Calculated properties

With vdW-DF2, we obtain for W(CO)₆ on a (2×1)-O overlayer at threefold hollows on W(110), θ_O = 1/2 ML (associative (non-dissociative) adsorption at 0.88 nm⁻²) (remark: at best metastable, as a reacted form is lower in r2SCAN+rVV10) a min. d(C–W), adsorbate C to surface W of 2.18 Å.